DFT results

compound & space group & theory & result \\
\hline
C6H6AgNO3S & P21/c & r2SCAN+rVV10 & principal EFG component V$_{zz}$ at the Ag site -11.3 ×10²¹ V/m²; silver electric field gradient (EFG) asymmetry parameter 0.23; principal EFG component V$_{zz}$ at the N site -5.52 ×10²¹ V/m²; nitrogen electric field gradient (EFG) asymmetry parameter 0.56; size of the N NMR quadrupolar coupling C$_Q$ 2.73 MHz; frequency of the uppermost N NQR line 2.42 MHz \\
Y$_6$C$_3$OS$_2$ & C2/m, monoclinic & r²SCAN & principal EFG component V$_{zz}$ at the O site -0.42 ×10²¹ V/m²; oxygen electric field gradient (EFG) asymmetry parameter 0.92; size of the O NMR quadrupolar coupling C$_Q$ 0.261 MHz; frequency of the uppermost O NQR line 0.070 MHz; principal EFG component V$_{zz}$ at the S site 0.49 ×10²¹ V/m²; sulfur electric field gradient (EFG) asymmetry parameter 0.70 \\
Zn$_2$Al$_7$ & P$\bar{3}$1m, trigonal & r²SCAN & principal EFG component V$_{zz}$ at the Zn site -0.96 ×10²¹ V/m²; zinc electric field gradient (EFG) asymmetry parameter 0.00; size of the Zn NMR quadrupolar coupling C$_Q$ 2.83 MHz; frequency of the uppermost Zn NQR line 0.848 MHz \\
Ba6ZnIn & I4/mmm & r²SCAN & principal EFG component V$_{zz}$ at the Zn site -0.58 ×10²¹ V/m²; zinc electric field gradient (EFG) asymmetry parameter 0.00; size of the Zn NMR quadrupolar coupling C$_Q$ 1.70 MHz; frequency of the uppermost Zn NQR line 0.510 MHz; principal EFG component V$_{zz}$ at the In site 1.82 ×10²¹ V/m²; indium electric field gradient (EFG) asymmetry parameter 0.00 \\
VCrRhIr & Pmmm, orthorhombic & r²SCAN & principal EFG component V$_{zz}$ at the V site 1.04 ×10²¹ V/m²; vanadium electric field gradient (EFG) asymmetry parameter 0.92; size of the V NMR quadrupolar coupling C$_Q$ 1.31 MHz; frequency of the uppermost V NQR line 0.255 MHz; principal EFG component V$_{zz}$ at the Cr site -1.51 ×10²¹ V/m²; chromium electric field gradient (EFG) asymmetry parameter 0.56 \\
MnFe$_2$Sn$_3$ & Cmmm, orthorhombic & r²SCAN & principal EFG component V$_{zz}$ at the Mn site 5.63 ×10²¹ V/m²; manganese electric field gradient (EFG) asymmetry parameter 0.77; size of the Mn NMR quadrupolar coupling C$_Q$ 44.9 MHz; frequency of the uppermost Mn NQR line 12.3 MHz; principal EFG component V$_{zz}$ at the Fe site -5.92 ×10²¹ V/m²; iron electric field gradient (EFG) asymmetry parameter 0.42 \\
SrMgRh & Pnma, orthorhombic & r²SCAN & principal EFG component V$_{zz}$ at the Sr site 2.22 ×10²¹ V/m²; strontium electric field gradient (EFG) asymmetry parameter 0.03; size of the Sr NMR quadrupolar coupling C$_Q$ 16.4 MHz; frequency of the uppermost Sr NQR line 2.73 MHz; principal EFG component V$_{zz}$ at the Mg site -0.27 ×10²¹ V/m²; magnesium electric field gradient (EFG) asymmetry parameter 0.99 \\
Ca$_3$In$_2$ & P4$_2$/mnm, tetragonal & r²SCAN & principal EFG component V$_{zz}$ at the In site 7.24 ×10²¹ V/m²; indium electric field gradient (EFG) asymmetry parameter 0.23; size of the In NMR quadrupolar coupling C$_Q$ 135 MHz; frequency of the uppermost In NQR line 22.4 MHz \\
AgPd$_2$S$_4$ & Fd$\bar{3}$m, cubic & r²SCAN & principal EFG component V$_{zz}$ at the Ag site 0.00 ×10²¹ V/m²; principal EFG component V$_{zz}$ at the S site -1.53 ×10²¹ V/m²; sulfur electric field gradient (EFG) asymmetry parameter 0.00; size of the S NMR quadrupolar coupling C$_Q$ 2.57 MHz; frequency of the uppermost S NQR line 1.29 MHz \\
KTl$_2$MnCl$_6$ & P$\bar{1}$, triclinic & r2SCAN+U+rVV10 & principal EFG component V$_{zz}$ at the K site -1.67 ×10²¹ V/m²; potassium electric field gradient (EFG) asymmetry parameter 0.65; size of the K NMR quadrupolar coupling C$_Q$ 2.43 MHz; frequency of the uppermost K NQR line 1.30 MHz; principal EFG component V$_{zz}$ at the Tl site -5.35 ×10²¹ V/m²; thallium electric field gradient (EFG) asymmetry parameter 0.41 \\
La$_2$ScPd$_4$Ga$_3$ & P$\bar{4}$m2, tetragonal & r²SCAN & principal EFG component V$_{zz}$ at the La site 4.57 ×10²¹ V/m²; lanthanum electric field gradient (EFG) asymmetry parameter 0.89; size of the La NMR quadrupolar coupling C$_Q$ 22.8 MHz; frequency of the uppermost La NQR line 4.46 MHz; principal EFG component V$_{zz}$ at the Sc site 3.12 ×10²¹ V/m²; scandium electric field gradient (EFG) asymmetry parameter 0.00 \\
Co(H$_3$PO$_4$)$_2$(H$_2$PO$_4$)$_2$ & P$\bar{1}$, triclinic & r2SCAN+U+rVV10 & principal EFG component V$_{zz}$ at the Co site 8.91 ×10²¹ V/m²; cobalt electric field gradient (EFG) asymmetry parameter 0.99; size of the Co NMR quadrupolar coupling C$_Q$ 90.5 MHz; frequency of the uppermost Co NQR line 17.4 MHz \\
Mg$_4$TiTa$_3$N$_8$ & R$\bar{3}$m, rhombohedral & r²SCAN & principal EFG component V$_{zz}$ at the Ti site -1.42 ×10²¹ V/m²; titanium electric field gradient (EFG) asymmetry parameter 0.00; size of the Ti NMR quadrupolar coupling C$_Q$ 8.50 MHz; frequency of the uppermost Ti NQR line 1.82 MHz; principal EFG component V$_{zz}$ at the Ta site -5.51 ×10²¹ V/m²; tantalum electric field gradient (EFG) asymmetry parameter 0.70 \\
MgPd$_3$Pt$_6$ & P2$_1$/m, monoclinic & r²SCAN & principal EFG component V$_{zz}$ at the Mg site -0.51 ×10²¹ V/m²; magnesium electric field gradient (EFG) asymmetry parameter 0.41; size of the Mg NMR quadrupolar coupling C$_Q$ 2.44 MHz; frequency of the uppermost Mg NQR line 0.710 MHz \\
Co$_3$Ir & Pm$\bar{3}$m, cubic & r²SCAN & principal EFG component V$_{zz}$ at the Co site 0.62 ×10²¹ V/m²; cobalt electric field gradient (EFG) asymmetry parameter 0.00; size of the Co NMR quadrupolar coupling C$_Q$ 6.30 MHz; frequency of the uppermost Co NQR line 1.35 MHz; principal EFG component V$_{zz}$ at the Ir site 0.00 ×10²¹ V/m² \\
Ca2LaCu2GaO7 & Ima2 & r2SCAN+U & principal EFG component V$_{zz}$ at the Ga site -7.77 ×10²¹ V/m²; gallium electric field gradient (EFG) asymmetry parameter 0.43; size of the Ga NMR quadrupolar coupling C$_Q$ 32.1 MHz; frequency of the uppermost Ga NQR line 16.5 MHz \\